cubic FeNiAs₆(301) surface in Pn-3, treated as non-magnetic by r2SCAN meta-GGA => workfunction 4.83 eV
Ni6Zn in R-3 by r2SCAN meta-GGA => V/N 10.8 Å3/atom
BeH2 in P42/mnm by r2SCAN meta-GGA => calculated smallest direct band-gap energy E_g,dir 5.16 eV
cubic Nb₃As in Pm-3n by r2SCAN+rVV10 => formation energy -0.46 eV/atom
BaSbO3 in R-3 by r2SCAN meta-GGA => formation energy -2.20 eV/atom
W2ReC3 in P-62c, gap: HSE06 by r2SCAN, with independent particles => thickness needed to block 193 nm light to OD 3 46 nm, film RI at 193 nm 2.62, extinction coefficient κ of the film at a wavelength of 193 nm 2.20
Hg2CdZnTe4 in P-42m by r2SCAN+rVV10 => theoretical density 6.87 g cm⁻³, energy relative to competing phases 10 meV/atom, cohesive energy per atom 2.15 eV/atom
orthorhombic V₃(O₂)F₁₃ in Pnma by r2SCAN+U+rVV10 => V/N 13.4 Å3/atom
cubic Ti₃CdN in Pm-3m by r2SCAN meta-GGA => formation energy -0.90 eV/atom
V2MoSi in P42/mmc by r2SCAN meta-GGA => formation energy -0.49 eV/atom
tetragonal YZrPd₆ in P4/mmm by r2SCAN meta-GGA => shear modulus 75 GPa, Young's modulus 194 GPa
hexagonal IrSb in P6₃/mmc by DFT (PBEsol) => B_0 181 GPa